Calculated properties

Formula, Method, Remark, Energy change on dissociation at 0 K [eV]
gas-phase dissociation Si(allyl)(OMe)3⁺ (rearranged) → Si(allyl)(OMe)2 + OCH3⁺ (rearranged), ωB97M-V//ωB97X-D3(BJ), not checked against measurements, 3.93
the gas-phase dissociation TiF4(NMe3)⁻ → TiF3(NMe3)⁻ + F, ωB97M-V//ωB97X-D3(BJ), not checked against measurements; a ground state's spin is unsure; spin-contaminated, 6.57